Crystal & Case & Method & Remark & Result \\
\hline
aqueous reaction SiF$_3$-NHSi(NH$_2$)$_3$ + HF$_2$⁻ (Si–N scission, SiN_x cluster model) & 3 further explicit waters, etchant at 1 mol/L, associative path & ωB97M-V/C-PCM//B3LYP-D4 & this method missed its lab check & Gibbs free energy of the third intermediate (adduct) relative to the separated reactants at 25 °C -73.2 kJ mol⁻¹; G$_{rel}$ of the 4th TS (Si–N bond-breaking step, 25 °C, separated reactants as reference) -36.4 kJ mol⁻¹; product-complex free energy at 25 °C, referenced to the free reactants -74.5 kJ mol⁻¹ \\
aqueous cleavage of the Si-O bond of Si(NH2)3-OSiH3 (a cluster model of silicon oxynitride) by HO2⁻ (keeping its O-O bond) & 3 further explicit waters, etchant at 1 mol/L, associative path & r2SCAN-D4/SMD//B3LYP-D4 & this method missed its lab check & Gibbs free energy of the third intermediate (adduct) relative to the separated reactants at 25 °C 7.1 kJ mol⁻¹; G$_{rel}$ of the 4th TS (Si–O bond-breaking step, 25 °C, separated reactants as reference) 46.4 kJ mol⁻¹; product-complex free energy at 25 °C, referenced to the free reactants -10.4 kJ mol⁻¹ \\
the aqueous cleavage of the Sn-O bond of Sn(OH)3-OSn(OH)3 (a cluster model of SnO2) by H3PO4 & no further explicit waters, etchant at 1 mol/L, a path on which the metal first binds the new group & ωB97M-V/SMD//B3LYP-D4 & this method missed its lab check; includes the metal's uptake of water; the metal may hold too few waters; forms with a further bridge, which can be much lower, were left out & G(INT3) − G(separated reactants) at 25 °C with the bond intact and a new non-water group bound to the metal -32.6 kJ mol⁻¹; product-complex free energy at 25 °C, referenced to the free reactants -11.8 kJ mol⁻¹ \\
the aqueous cleavage of the Si-O bond of SiF3-OTi(OH)3 (a cluster model of a silicate of Ti) by F⁻ & 3 further explicit waters, etchant at 1 mol/L, associative path & LC-ωPBE-D3(BJ)/SMD//B3LYP-D4 & this method missed its lab check; includes the metal's uptake of water; the metal may hold too few waters; forms with a further bridge, which can be much lower, were left out & Gibbs free energy of the third intermediate (adduct) relative to the separated reactants at 25 °C -9.4 kJ mol⁻¹; G$_{rel}$ of the 4th TS (Si–O bond-breaking step, 25 °C, separated reactants as reference) 32.7 kJ mol⁻¹; product-complex free energy at 25 °C, referenced to the free reactants 4.7 kJ mol⁻¹ \\
H$_3$PO$_4$-mediated Si–N bond breaking with H$_3$O⁺ participation in the Si(NH$_2$)$_2$(OH)-NHSiH$_3$ cluster model of SiN_x in aqueous media & 3 further explicit waters, etchant at 1 mol/L, its parts already together, associative path & LC-ωPBE-D3(BJ)/SMD//B3LYP-D4 & this method missed its lab check & Gibbs free energy of the third intermediate (adduct) relative to the separated reactants at 25 °C -75.2 kJ mol⁻¹ \\
H$_3$PO$_4$-mediated Si–O bond scission in the SiO$_2$ model cluster SiF$_3$-OSi(OH)$_3$ in water & 4 further explicit waters, etchant at 1 mol/L, associative path & LC-ωPBE-D3(BJ)/SMD//B3LYP-D4 & this method missed its lab check & Gibbs free energy of the third intermediate (adduct) relative to the separated reactants at 25 °C 14.8 kJ mol⁻¹; Gibbs free energy of the fourth intermediate (adduct) relative to the separated reactants at 25 °C 31.8 kJ mol⁻¹; product-complex free energy at 25 °C, referenced to the free reactants 15.9 kJ mol⁻¹ \\
H$_2$SO$_4$-assisted hydrolysis of the Si–N bond in the silicon nitride cluster model Si(NHSiH$_3$)$_2$(OH)-NHSiH$_3$ in aqueous solution & 3 further explicit waters, etchant at 1 mol/L, its parts already together, associative path & ωB97M-V/C-PCM//B3LYP-D4 & this method missed its lab check & Gibbs free energy of the third intermediate (adduct) relative to the separated reactants at 25 °C -13.0 kJ mol⁻¹ \\
aqueous-phase Si–N bond breaking by HF in silicon nitride modeled by the SiF$_3$-NHSiH$_3$ cluster & 1 further explicit water, etchant at 1 mol/L, associative path & ωB97M-V/C-PCM//B3LYP-D4 & this method missed its lab check & Gibbs free energy of the third intermediate (adduct) relative to the separated reactants at 25 °C -37.0 kJ mol⁻¹; product-complex free energy at 25 °C, referenced to the free reactants -61.4 kJ mol⁻¹ \\